DFT results

We ran DFT (LDA) on a SrTiO3–BaZrO3 perovskite superlattice with (110) orientation (1 and 1 cation planes in turn, stress-free, space group Fmm2, pseudocubic axes a ≤ b) (remark: the same calculation in PBEsol on the r2SCAN+rVV10 structure missed its lab check) and found that its optical permittivity along a is 5.34, its optical permittivity along b is 5.34 and its optical permittivity along c is 4.97.